First-principles data

Formula, Symmetry, Case, Method, Remark, Result, measured
CaCl2, Fm-3m, "(111) surface plane, 11.5 Å thick", PBEsol, -, electron affinity (EA) 2.28 eV, -
alpha-V2O5, -, "neutral vanadium vacancy defect, 28-atom supercell", PBEsol, -, average outward displacement of the defect's nearest neighbors -0.254 Å; largest host-atom relaxation distance 1.631 Å, -
rock-salt TaC, Fm-3m, "(001) surface plane, 8.9 Å thick", r2SCAN, -, surface energy 1.64 J/m2, TaC (phase not stated): mean surface energy 1.29 J/m² (1373 K)
LiH, Fm-3m, "Na substituting for Li, 1 in 27", HSE06, -, calculated widest DOS gap near the Fermi level E_F 4.116 eV; calculated occupied-unoccupied gap 4.116 eV, -
Nb3Co8, C2/m, -, PBEsol, doubtful: it includes the strain energy of another functional's geometry, ΔH_f -0.10 eV per atom, -
ordered Ba0.5Sr0.5ZrO3, Imm2, -, r2SCAN, -, unit-cell parameter a 5.893 Å; lattice parameter b 8.291 Å; length of lattice vector c 5.906 Å, -
Na2CoSnO4, C2/m, -, r2SCAN, -, largest atomic spin magnetic moment 2.579 μ_B, -
SnSi7, R3m, "Co substituting for Si (site 4 of 7), under +1% of biaxial strain in the (0001) plane, 3.57% Co", PBE, doubtful, total magnetic moment per cell 0.341 μ_B; largest atomic spin magnetic moment 0.247 μ_B, -